{"formula": "α-quartz SiO2", "sg": "P3221", "case": "Zr on Si's site next to interstitial O, charge +1, spin 1/2, about C1 symmetry, nucleus: Si with 4 O at 1.60 to 1.64 Å, 3.52 Å from the atom with the most spin", "xc": "DD-PBE0 on HSE06 geometries", "Voronoi atomic spin population ρ [electrons]": 0.000}
{"formula": "monoclinic HfO2", "sg": "P21/c", "case": "N on O's site next to Nb on Hf's site, charge +1, spin 1/2, on the O site with 3 Hf at a mean 2.08 Å, about C1 symmetry, nucleus: Hf with 6 O at 2.04 to 2.24 Å and 1 N at 2.17 Å, 2.17 Å from the atom with the most spin", "xc": "DD-PBE0 on HSE06 geometries", "remark": "this charge is never the stable one", "Voronoi atomic spin population ρ [electrons]": 0.002}
{"formula": "HfZrO4", "sg": "Pc, monoclinic", "case": "silicon–tungsten complex (Si_{Hf}–W_{Hf}), polar orthorhombic phase, Hf and Zr in alternate (001) planes, charge +1, spin 1/2, about C1 symmetry, nucleus: W with 7 O at 1.87 to 2.36 Å, part of the defect and with the most spin", "xc": "HSE06", "Voronoi atomic spin population ρ [electrons]": 0.753, "s-orbital spin population in the atom's PAW sphere [electrons]": 0.041, "spin-up minus spin-down p occupation in the atom's PAW sphere [electrons]": 0.003, "d contribution to the site's PAW-sphere spin magnetisation [electrons]": 0.736}
{"formula": "A-La2O3", "case": "silicon–vacancy complex (Si_{La}–V_{O}), charge 0, spin 1/2, on the O site with 4 La at a mean 2.39 Å, about Cs symmetry, nucleus: La with 6 O at 2.38 to 2.76 Å, with the most spin, mean of 2 alike", "xc": "r2SCAN on HSE06 geometries", "remark": "this charge is never the stable one", "Voronoi atomic spin population ρ [electrons]": 0.187}
{"formula": "β-Ga2O3", "case": "iron–sulfur complex (Fe_{Ga}–S_{O}), charge +2, spin 5/2, on the O site with 3 Ga at a mean 1.91 Å and the Ga site with 6 O at a mean 2.00 Å, about C1 symmetry, nucleus: Ga with 4 O at 1.84 to 1.86 Å, 3.37 Å from the atom with the most spin", "xc": "r2SCAN on HSE06 geometries", "Voronoi atomic spin population ρ [electrons]": 0.008}
{"formula": "zincblende SiGe", "case": "silicon-site mercury, an ordered alloy, charge -1, spin 1/2, about Cs symmetry, nucleus: Si with 4 Ge at 2.38 to 2.41 Å, 6.2 Å from the atom with the most spin", "xc": "r2SCAN on HSE06 geometries", "remark": "sensitive to the k-mesh", "Voronoi atomic spin population ρ [electrons]": 0.022}
{"formula": "diamond cubic Si", "case": "tellurium–zinc complex (Te_{Si}–Zn_{Si}), charge +1, spin 1/2, about Cs symmetry, nucleus: Si with 1 Zn at 2.32 Å and 3 Si at 2.34 Å, 4.04 Å from the atom with the most spin", "xc": "PBEsol on HSE06 geometries", "remark": "probably depends on the cell's size", "Voronoi atomic spin population ρ [electrons]": 0.009}
{"formula": "β-Si3N4", "case": "silicon-site mercury, charge -1, spin 1/2, about Cs symmetry, nucleus: Si with 4 N at 1.69 to 1.73 Å, 1.69 Å from the atom with the most spin", "xc": "HSE06", "Voronoi atomic spin population ρ [electrons]": 0.006, "s-orbital spin population in the atom's PAW sphere [electrons]": -0.001, "spin-up minus spin-down p occupation in the atom's PAW sphere [electrons]": -0.001, "d contribution to the site's PAW-sphere spin magnetisation [electrons]": 0.006}